Calculated properties

polar orthorhombic (Pca21) Hf0.5Zr0.5O2 with Sn on 6.25% of the cation sites ((111) film at 0% biaxial strain, one quasi-random Hf15Zr15Sn2O64 cell, single domain, axis 1 the long one and 3 along the polarization as counted from fluorite) was studied in r²SCAN+rVV10 (remark: not checked against measurements), where its stiffness matrix element C11 equals 357 GPa, its stiffness matrix element C22 equals 397 GPa, its stiffness matrix element C33 equals 382 GPa, its stiffness matrix element C23 equals 125 GPa, its stiffness matrix element C13 equals 96 GPa and its stiffness matrix element C12 equals 138 GPa.
Within transition-state theory on r²SCAN+rVV10 (no better than guessing on published processes), the initial uptake of tricarbonyl(trimethylenemethane)ruthenium after the inhibitor butylphosphonic acid (100 Pa; a layer with a one-molecule gap in each cell wherever it stays) on bare Ru(0001) versus amorphous Al2O3 with 7.2 OH per nm² (precursor at 10 Pa) (remark: this method missed its lab check on sticking probabilities; first steps on ideal surfaces, not a film's selectivity; one patch of a glass that a learned potential made; the slab has a lower form; this approach missed its lab check on selectivity; uptake on Ru(0001) is rough) is found to have a base-10 logarithm of the uptake rate on Ru(0001) relative to Al₂O₃ at 150 °C of -3.8.
A Si atom (bonded to 4 O at 1.60 to 1.61 Å; 5.7 Å into the amorphous SiO2 from the interface) in a stack of amorphous Y2O3 on amorphous SiO2 was studied in r²SCAN ΔSCF on HSE06 geometries (remark: atoms' shifts narrowly missed their lab check; one small model of the interface; the frozen core made Si's shifts 12% too large in test molecules), where its silicon 2p binding energy minus its average over the interior of the amorphous SiO₂ layer equals -0.17 eV.
w-Ga₀.₇₅Sc₀.₂₅N:Al with Al at 33.3% of cation sites (zero stress, one Ga₂₀Al₁₆Sc₁₂N₄₈ special quasirandom structure (SQS)) was studied in DFT (r2SCAN), where its a lattice parameter equals 3.251 Å and its c-axis lattice constant equals 5.122 Å.
Within DFT (r2SCAN), an O atom (neighbours Ga at 1.82 Å (which has 4 O), In at 2.16 Å (5 O), In at 2.19 Å (6 O); 3.47 Å from the defect) at an O vacancy holding one H (charge +1; as H on metal; the missing O was bonded to 1 In, 1 Ga and 1 Zn; nearest metals In at 2.1 Å, Zn at 2.4 Å, Ga at 3.3 Å, In at 3.5 Å and Zn at 3.7 Å) in amorphous InGaZnO4 of low density (5.24 g/cm³) (remark: not checked against measurements; a learned potential made the glass; includes a lasting rearrangement of the glass; without the cell's charged background, about 0.2 eV higher per unit of positive charge; with the core hole its sign may differ) is found to have an initial-state oxygen 1s core-electron binding energy minus its mean value in the film without defects of -0.26 eV and an O 1s binding energy shift in the initial-state approximation, relative to the same atom without the defect of -0.61 eV.
Within B2GP-PLYP-D3(BJ)//ωB97X-D3(BJ), SO₂(OH)⁻ formation by electron attachment to gas-phase FSO₃H with loss of a neutral fluorine atom (parent molecule: fluorosulfonic acid) (remark: not checked against measurements) is found to have a minimum energy thermochemically required for the reaction at 0 K of 1.21 eV.
Within scalar-relativistic r²SCAN, an isolated system of one neutral nickel atom and one neutral bismuth atom (minimum-energy electronic state among those found) is found to have an energy spacing of the two most stable electronic configurations identified at an interatomic distance of 1.4 Å of 0.88 eV, an energy spacing of the two most stable electronic configurations identified at an interatomic distance of 1.5 Å of 0.20 eV, an energy spacing of the two most stable electronic configurations identified at an interatomic distance of 1.6 Å of 0.24 eV, an energy spacing of the two most stable electronic configurations identified at an interatomic distance of 1.8 Å of 0.46 eV, an energy spacing of the two most stable electronic configurations identified at an interatomic distance of 2 Å of 0.06 eV and an energy spacing of the two most stable electronic configurations identified at an interatomic distance of 2.2 Å of 0.16 eV.
Within rev-vdW-DF2//r²SCAN+rVV10, initially bare InP(110), after adsorbing 2.7 H per nm² (1.47 nm² cell) (remark: r2SCAN+rVV10 missed its lab check on level shifts) is found to have a vacuum level shift relative to the unmodified surface, referenced to the electrostatic potential deep in the slab of -0.06 eV.